First-principles data

Within transition-state theory on r2SCAN+rVV10, the etch step (*Si)2(*SiI)SiI + I2(g) → (*Si)(*SiI)SiI2 + *SiI (I2 breaking the Si-Si back bond) on Si(100)-(2×1):I with one I per dimer atom (simulation cell of 1.18 nm²) (remark: this method missed its lab check on barriers; a higher saddle may lie on the way; a lower path may exist; includes the strain of a crowded layer) is found to have a log10 of the rate of passage through the TS in s⁻¹ per free site from the gas-phase reactant at 1 Torr and 25 °C of -44.6, a log10 of the rate of passage through the TS in s⁻¹ per free site from the gas-phase reactant at 1 Torr and 250 °C of -24.9, a log10 of the rate of passage through the TS in s⁻¹ per free site from the gas-phase reactant at 1 Torr and 600 °C of -14.4, a log10 of the rate constant in s⁻¹ for reaction from the adsorbed state at 25 °C of -38.6, a log10 of the rate constant in s⁻¹ for reaction from the adsorbed state at 250 °C of -17.0 and a log10 of the rate constant in s⁻¹ for reaction from the adsorbed state at 600 °C of -5.6. Within transition-state theory on ωB97M-V//r2SCAN+rVV10, the reaction O-SiPh(OMe)2* + H2O → O-Si(OH)(OMe)2* + C6H6 (co-reactant's ligand exchange; following O-H* + SiPh(OMe)3 → O-SiPh(OMe)2* + MeOH; the grafted Si is bonded to one O of the surface) on α-cristobalite SiO2(101) with 4.9 single silanols per nm² (1.63 nm² cell) (remark: r2SCAN+rVV10 missed its lab check on barriers) is found to have a log rate (base 10, s⁻¹ per free site) with the gas at 1 Torr as the initial state, at 100 °C of -19.5, a log rate (base 10, s⁻¹ per free site) with the gas at 1 Torr as the initial state, at 200 °C of -15.1, a log rate (base 10, s⁻¹ per free site) with the gas at 1 Torr as the initial state, at 300 °C of -12.1, a log rate (base 10, s⁻¹ per free site) with the gas at 1 Torr as the initial state, at 400 °C of -10.1, a log10 of the rate constant in s⁻¹ from the adsorbed state at 100 °C of -16.9 and a log10 of the rate constant in s⁻¹ from the adsorbed state at 200 °C of -10.7. The etch step (*Ge)(*Si)SiF2 + HF(g) → (*Ge)SiF3 + *SiH (HF breaking the Si-Si back bond; once the site has reacted with 1 F2) on (100)-oriented Si0.5Ge0.5 with a 2×1 surface whose dimer atoms each carry one F (at the Si that starts bonded to F at 1.59, F at 1.59, Si at 2.34 and Ge at 2.38 Å, whose 2.34 Å bond breaks, 1.22 nm² cell) was studied in transition-state theory on HSE06-D3(BJ)//r2SCAN+rVV10 with a ωB97M-V cluster correction (remark: r2SCAN+rVV10 missed its lab check on barriers; one random arrangement of the alloy), where its log10 of the rate of passage through the TS in s⁻¹ per free site from the gas-phase reactant at 1 Torr and 25 °C equals -17.8, its log10 of the rate of passage through the TS in s⁻¹ per free site from the gas-phase reactant at 1 Torr and 250 °C equals -9.2, its log10 of the rate of passage through the TS in s⁻¹ per free site from the gas-phase reactant at 1 Torr and 600 °C equals -4.5, its log10 of the rate constant in s⁻¹ for reaction from the adsorbed state at 25 °C equals -14.2, its log10 of the rate constant in s⁻¹ for reaction from the adsorbed state at 250 °C equals -2.9 and its log10 of the rate constant in s⁻¹ for reaction from the adsorbed state at 600 °C equals 3.2. The etch step (*Ge)2(*GeH)GeH + H2O(g) → (*Ge)2(*GeH)Ge(OH) + H2(g) (H2O replacing H) on Ge(100)-(2×1):H with one H per dimer atom (simulation cell of 1.28 nm²) was studied in transition-state theory on rev-vdW-DF2//r2SCAN+rVV10 (remark: r2SCAN+rVV10 missed its lab check on barriers), where its log10 of the rate of passage through the TS in s⁻¹ per free site from the gas-phase reactant at 1 Torr and 25 °C equals -21.1, its log10 of the rate of passage through the TS in s⁻¹ per free site from the gas-phase reactant at 1 Torr and 250 °C equals -10.8, its log10 of the rate of passage through the TS in s⁻¹ per free site from the gas-phase reactant at 1 Torr and 600 °C equals -5.2, its log10 of the rate constant in s⁻¹ for reaction from the adsorbed state at 25 °C equals -15.7 and its log10 of the rate constant in s⁻¹ for reaction from the adsorbed state at 250 °C equals -4.1.